Q: What does DD-PBE0 on HSE06 geometries give for a S_O-Cu_i pair in baddeleyite-type HfO2 (charge 0, spin 1/2, on the O site with 3 Hf at a mean 2.08 Å, about C1 symmetry, nucleus: Hf with 7 O at 2.08 to 2.28 Å and 1 Cu at 2.65 Å, 2.65 Å from the atom with the most spin) (remark: hardly checked against measurements for such a metal; this charge is never the stable one; the orbital term is left out, and may be large; the isotropic part lacks core polarization)?
A: The A_iso(¹⁷⁷Hf) is 31.9 MHz and the ¹⁷⁷Hf anisotropic hyperfine parameter b (A∥ = a + 2b) is 8.74 MHz.